First-principles data

crystal & symmetry & case & method & result \\
\hline
Ca$_2$O$_3$Zn & P$\bar{3}$m1 & - & PBEsol & Voigt–Reuss–Hill shear modulus 47.77 GPa; Young's modulus E in the Hill approximation 128.0 GPa; elastic stiffness coefficient c$_{11}$ 208.7 GPa; elastic stiffness coefficient c$_{12}$ 114.9 GPa; elastic stiffness coefficient c$_{13}$ 80.61 GPa \\
HgSe$_2$TeZn$_2$ & Cm & - & Stillinger-Weber (force field) & Voigt–Reuss–Hill shear modulus 26.27 GPa; Young's modulus E in the Hill approximation 69.25 GPa; Poisson's ratio (Hill) 0.318; longitudinal wave velocity of the polycrystalline aggregate 3.896 km s⁻¹; speed of sound (shear waves, polycrystal) 2.013 km s⁻¹; θ$_D$ from elastic constants 225.5 K \\
Al$_3$Pt$_3$Ti$_2$ & R$\bar{3}$m & - & PBEsol & Voigt–Reuss–Hill shear modulus 82.22 GPa; Young's modulus E in the Hill approximation 212.1 GPa; elastic stiffness coefficient c$_{11}$ 308.7 GPa; elastic stiffness coefficient c$_{12}$ 108.8 GPa; elastic stiffness coefficient c$_{13}$ 100.0 GPa; elastic stiffness coefficient c$_{33}$ 281.0 GPa \\
Fe2Al3Ga & C2 & - & PET-OMat-S (machine-learned potential) & Voigt–Reuss–Hill shear modulus 60.14 GPa; Young's modulus E in the Hill approximation 154.4 GPa; Poisson's ratio (Hill) 0.284; longitudinal wave velocity of the polycrystalline aggregate 5.964 km s⁻¹; speed of sound (shear waves, polycrystal) 3.276 km s⁻¹; θ$_D$ from elastic constants 462.9 K \\
Se$_2$TeZn$_3$ & I$\bar{4}$m2 & - & Stillinger-Weber (force field) & Voigt–Reuss–Hill shear modulus 31.08 GPa; Young's modulus E in the Hill approximation 81.80 GPa; elastic stiffness coefficient c$_{11}$ 132.2 GPa; elastic stiffness coefficient c$_{12}$ 45.40 GPa; elastic stiffness coefficient c$_{13}$ 54.66 GPa; elastic stiffness coefficient c$_{33}$ 97.09 GPa \\
ZrTaGeSn & P3m1 & - & PET-MAD-S 1.6 (machine-learned potential) & Voigt–Reuss–Hill shear modulus 51.35 GPa; Young's modulus E in the Hill approximation 135.0 GPa; elastic stiffness coefficient c$_{11}$ 154.8 GPa; elastic stiffness coefficient c$_{12}$ 103.3 GPa; elastic stiffness coefficient c$_{13}$ 104.2 GPa; elastic stiffness coefficient c$_{33}$ 156.7 GPa \\
F$_6$PdSr & R$\bar{3}$m & - & PET-MAD-S 1.6 (machine-learned potential) & Voigt–Reuss–Hill shear modulus 24.19 GPa; Young's modulus E in the Hill approximation 64.42 GPa; elastic stiffness coefficient c$_{11}$ 80.69 GPa; elastic stiffness coefficient c$_{12}$ 54.80 GPa; elastic stiffness coefficient c$_{13}$ 41.01 GPa; elastic stiffness coefficient c$_{33}$ 150.7 GPa \\
AlAs$_2$In$_4$Sb$_3$ & Imm2 & - & SOGGA & Voigt–Reuss–Hill shear modulus 23.31 GPa; Young's modulus E in the Hill approximation 60.65 GPa; Poisson's ratio (Hill) 0.301; estimated Vickers hardness (empirical correlation) 3.520 GPa; longitudinal wave velocity of the polycrystalline aggregate 3.874 km s⁻¹; speed of sound (shear waves, polycrystal) 2.068 km s⁻¹ \\
Hf$_3$Rh$_4$Si$_4$Ti & Cc & - & PET-OMAD-S (machine-learned potential) & Voigt–Reuss–Hill shear modulus 85.97 GPa; Young's modulus E in the Hill approximation 222.5 GPa; frequency of the highest optical mode at Γ in the computed cell 400.0 1/cm; energy per atom referenced to the Pm atomic arrangement 1.204 meV atom⁻¹; Poisson's ratio (Hill) 0.294; longitudinal wave velocity of the polycrystalline aggregate 5.389 km s⁻¹ \\
CsHg$_2$Sb$_2$Tl & P$\bar{3}$m1 & - & r²SCAN & Voigt–Reuss–Hill shear modulus 12.36 GPa; Young's modulus E in the Hill approximation 31.96 GPa; elastic stiffness coefficient c$_{11}$ 61.50 GPa; elastic stiffness coefficient c$_{12}$ 34.73 GPa; elastic stiffness coefficient c$_{13}$ 14.20 GPa; elastic stiffness coefficient c$_{33}$ 22.96 GPa \\
La4Pb2O & I4/mmm & - & MACE-MPA-0 (machine-learned potential) & Voigt–Reuss–Hill shear modulus 21.97 GPa; Young's modulus E in the Hill approximation 57.10 GPa; elastic stiffness coefficient c$_{11}$ 89.10 GPa; elastic stiffness coefficient c$_{12}$ 33.98 GPa; elastic stiffness coefficient c$_{13}$ 27.78 GPa; elastic stiffness coefficient c$_{33}$ 73.63 GPa \\
S$_2$Ti & P4$_2$/nmc & - & r2SCAN+D3(BJ) & Voigt–Reuss–Hill shear modulus 12.86 GPa; Young's modulus E in the Hill approximation 32.73 GPa; elastic stiffness coefficient c$_{11}$ 72.30 GPa; elastic stiffness coefficient c$_{12}$ 8.42 GPa; elastic stiffness coefficient c$_{13}$ 11.67 GPa \\
Mo$_5$TaTi$_2$ & P4/mmm & - & EAM (force field) & Voigt–Reuss–Hill shear modulus 94.87 GPa; Young's modulus E in the Hill approximation 247.2 GPa; frequency of the highest optical mode at Γ in the computed cell 298.6 1/cm; energy per atom referenced to the I4/mmm atomic arrangement 2.368 meV atom⁻¹; Poisson's ratio (Hill) 0.303; longitudinal wave velocity of the polycrystalline aggregate 5.889 km s⁻¹ \\
Ba$_2$SnTe$_5$ & Cm & - & PET-MAD-S 1.6 (machine-learned potential) & Voigt–Reuss–Hill shear modulus 12.42 GPa; Young's modulus E in the Hill approximation 31.64 GPa; Poisson's ratio (Hill) 0.273; longitudinal wave velocity of the polycrystalline aggregate 2.706 km s⁻¹; speed of sound (shear waves, polycrystal) 1.512 km s⁻¹; θ$_D$ from elastic constants 147.3 K \\
HfMn$_2$MoO$_8$ & Cmmm & - & MACE-MPA-0 (machine-learned potential) & Voigt–Reuss–Hill shear modulus 70.53 GPa; Young's modulus E in the Hill approximation 182.4 GPa; Poisson's ratio (Hill) 0.293; longitudinal wave velocity of the polycrystalline aggregate 6.373 km s⁻¹; speed of sound (shear waves, polycrystal) 3.449 km s⁻¹; θ$_D$ from elastic constants 501.1 K \\
HgLiRbTe$_2$ & I$\bar{4}$m2 & constrained to the CsLiHgTe$_2$ lattice & AM05 & Voigt–Reuss–Hill shear modulus 7.67 GPa; Young's modulus E in the Hill approximation 19.86 GPa; elastic stiffness coefficient c$_{11}$ 41.86 GPa; elastic stiffness coefficient c$_{12}$ 1.93 GPa; elastic stiffness coefficient c$_{13}$ 7.90 GPa \\